{"compound": "Ag2AuPt", "space_group": "C2/m", "system": "(010) slab, t_film = 8.5 Å", "method": "DFT-PBEsol", "remark": "doubtful", "density of states within about 0.2 eV of the Fermi level [states/eV per atom]": 0.412}
{"compound": "Al3Pt2Y", "space_group": "P-3m1", "system": "Sn at the Al position, substitution level 1/27", "method": "PET-OMat-S (machine-learned potential)", "substitution energy [eV]": 0.96}
{"compound": "Pd2NpSi2", "space_group": "I4/mmm", "system": "Zn at the Si position, substitution level 1/10", "method": "DFT-PBEsol", "remark": "not the ground state", "lattice constant a [Å]": 4.001, "lattice constant c [Å]": 10.35, "mean distance from the doped site to its 5 nearest neighbours [Å]": 2.489, "change in volume per atom [%]": 0.281}
{"compound": "Ga3AgAu4Ca2", "space_group": "P-4m2", "method": "TPSS", "remark": "doubtful: it includes the strain energy of another functional's geometry", "formation energy [eV per atom]": -0.47}
{"compound": "CeNiAs", "space_group": "P-6m2", "method": "DFT (LDA)", "density of states within about 0.4 eV of the Fermi level [states/eV per atom]": 2.683, "spin polarisation near the Fermi level [%]": 22.90, "largest spin moment on one atom [μB]": 0.260}
{"compound": "TaAg5Pt3", "space_group": "Imm2", "method": "PET-OMAD-S (machine-learned potential)", "elastic Debye temperature [K]": 248.2}
{"compound": "Cu2VNbGe4", "space_group": "P4mm", "method": "vdW-DF-C09", "density of states within about 0.4 eV of the Fermi level [states/eV per atom]": 0.323}
{"compound": "BiAg3Se4", "space_group": "Pmn21", "method": "DFT-r2SCAN", "lattice constant a [Å]": 8.525, "lattice constant b [Å]": 7.492, "lattice constant c [Å]": 7.090}
{"compound": "Na2RbAs", "space_group": "Pmmn", "method": "DFT-r2SCAN", "bulk modulus [GPa]": 16}
{"compound": "Al4Cu3Ag2Ti", "space_group": "Cm", "method": "DFT-r2SCAN", "density of states within about 0.4 eV of the Fermi level [states/eV per atom]": 0.476}
{"compound": "BiTeS", "space_group": "C2/m", "system": "(110) slab, t_film = 4.1 Å", "method": "optPBE-vdW", "surface energy [J/m²]": 0.31}
{"compound": "Pd3Te4", "space_group": "I41/amd", "method": "AM05", "density of states within about 0.4 eV of the Fermi level [states/eV per atom]": 0.563}